We ran r²SCAN+rVV10 with HSE06 band edges on As on Te's site in alpha-As2Te3 [C2/m] (site 4i at 0.28 0 0.34, in the growth that favours it most) and found that its formation energy with Fermi level in mid gap is 0.36 eV.
We ran HSE06 + spin-orbit coupling on electrons in C3H3KO3 [P21/c] and found that its Seebeck coefficient at 900 K (doping 1e+18 per cm³) is -754 μV/K, its Seebeck coefficient at 900 K (doping 1e+19 per cm³) is -556 μV/K, its Seebeck coefficient at 900 K (doping 1e+20 per cm³) is -358 μV/K and its Seebeck coefficient at 900 K (doping 1e+21 per cm³) is -166 μV/K.
We ran r²SCAN + spin-orbit coupling on Ga2Ru3Y [P6/mmm, #191] and found that its magnetic anisotropy constant is 2.17 MJ/m³, its magnetic anisotropy energy is 0.46 meV per magnetic atom, its magnetic anisotropy field is 20 T, its magnetic hardness parameter is 5.98 and its bound on the energy product is 15 kJ/m³.
We ran r²SCAN+rVV10 on Ba2AgSi [R3m] and found that its calculated band gap is 0.00 eV.
We ran DFT-HSE06 on Cu on Si's site in amorphous SiO2 (mean over sites) (remark: this method missed its lab check; a learned potential made the glass; HSE06 spreads holes too much in silica) and found that its vertical level above valence band (charge -2 to -1) is 3.64 eV and its vertical level below conduction band (charge -2 to -1) is 3.85 eV.
We ran OFR2 on rhombohedral GeTe and found that its bulk modulus is 39 GPa. Experimentally, it has a bulk modulus of 49.9 GPa.
When Mn7N2Zn [P4/mmm, #123] is calculated with r²SCAN + spin-orbit coupling, the magnetic anisotropy constant is 0.15 MJ/m³, the magnetic anisotropy energy is 0.017 meV per magnetic atom, the magnetic anisotropy field is 0.35 T, the magnetic hardness parameter is 0.39 and the bound on the energy product is 211 kJ/m³.
We ran HSE06 + spin-orbit coupling on conduction electrons in 413 MAX phase AlN3Ti4 and found that its highest power factor over relaxation time (300 K) is 9.1 ×10¹⁰ W/(m K² s), its highest power factor over relaxation time (600 K) is 22 ×10¹⁰ W/(m K² s) and its highest power factor over relaxation time (900 K) is 32 ×10¹⁰ W/(m K² s).
We ran r²SCAN+rVV10 on Cl6FrIr [R-3m, #166] and found that its field gradient Vzz (Ir) is 8.82 ×10²¹ V/m², its field gradient's asymmetry (Ir) is 0.00, its quadrupole coupling size (Ir) is 174 MHz and its highest NQR line (Ir) is 87.0 MHz.
When CuFeO6Pb2Sr2 [Pmc21, #26] is calculated with r²SCAN + spin-orbit coupling, the orbital moments (spins along a, Fe) is 0.018 μB.
When Ni4Pd3V [I4/mmm, #139] is calculated with r²SCAN + spin-orbit coupling, the magnetic anisotropy constant is 0.19 MJ/m³ and the magnetic anisotropy energy is 0.12 meV per magnetic atom.
We ran r²SCAN + spin-orbit coupling on CoFeGe4 [I4/mcm, #140] and found that its magnetic anisotropy constant is 1.15 MJ/m³ and its magnetic anisotropy energy is 0.62 meV per magnetic atom.
When p-type carriers in Cd4MgTe5 [R3m, #160] is calculated with r²SCAN + spin-orbit coupling, the highest power factor over relaxation time (300 K) is 3.7 ×10¹⁰ W/(m K² s), the highest power factor over relaxation time (600 K) is 11 ×10¹⁰ W/(m K² s) and the highest power factor over relaxation time (900 K) is 21 ×10¹⁰ W/(m K² s).
When TaNb2Fe [I4/mmm] is calculated with r²SCAN + spin-orbit coupling, the orbital moments (spins along c, Ta) is -0.008 μB and the orbital moments (spins along a, Ta) is -0.012 μB.
We ran r²SCAN+rVV10 on CdMgTe2 [Amm2, #38] and found that its rms displacement along one axis at 298 K (Mg) is 0.154 Å, its rms displacement along one axis at 298 K (Cd) is 0.162 Å and its rms displacement along one axis at 298 K (Te) is 0.147 Å.
We ran r²SCAN + spin-orbit coupling on CoNi2Sc8 [C2/m, #12] and found that its magnetic anisotropy constant is 0.0038 MJ/m³ and its magnetic anisotropy energy is 0.0050 meV per magnetic atom.
We ran r²SCAN+rVV10 on the 197Au Mössbauer spectrum of MnAuBr6 [C2/m] and found that its quadrupole splitting (Au) is 0.49 mm/s, its field gradient Vzz (Au) is 4.64 ×10²¹ V/m² and its field gradient's asymmetry (Au) is 0.13.
When Y2FeIrSi2 [P-4m2] is calculated with r²SCAN + spin-orbit coupling, the orbital moments (spins along b, Fe) is 0.049 μB and the orbital moments (spins along a, Fe) is 0.049 μB.
We ran r²SCAN + spin-orbit coupling on FeHf2Zr6 [P-62m, #189] and found that its magnetic anisotropy constant is -0.29 MJ/m³ and its magnetic anisotropy energy is -0.36 meV per magnetic atom.
When AgAs2Ga3Se2 [P-4m2, #115] is calculated with GW (G0W0@r²SCAN), the calculated least direct gap is 1.07 eV, the calculated band gap with spin-orbit coupling is 1.01 eV and the calculated least direct gap with spin-orbit coupling is 1.01 eV.
We ran DFT-r2SCAN on CaRuY2 [P4/mmm, #123] and found that its plasma frequency is 1.12 eV, its rms Fermi velocity is 2.15 ×10⁵ m/s, its resistivity times mean free path is 95.8 ×10⁻¹⁶ Ω m², its lowest plasma frequency is 0.92 eV, its highest plasma frequency is 1.44 eV and its resistivity times mean free path along best axis is 68.6 ×10⁻¹⁶ Ω m².
We ran DFT-r2SCAN on AuPd3Sr3 [C2/m, #12] and found that its field gradient Vzz (Au) is 26.7 ×10²¹ V/m², its field gradient's asymmetry (Au) is 0.21, its quadrupole coupling size (Au) is 354 MHz and its highest NQR line (Au) is 178 MHz.
When BaCoCrP2 [I-4m2, #119] is calculated with r²SCAN + spin-orbit coupling, the orbital moments (spins along c, Cr) is 0.001 μB, the orbital moments (spins along c, Co) is 0.059 μB, the orbital moments (spins along c, P) is 0.002 μB, the orbital moments (spins along a, Cr) is -0.006 μB, the orbital moments (spins along a, Co) is 0.070 μB and the orbital moments (spins along a, P) is 0.002 μB.
We ran r²SCAN+rVV10 on Br4I3K8 [C2/m, #12] and found that its nearest neighbours (K–Br) is 3.30 Å and its nearest neighbours (K–I) is 3.39 Å.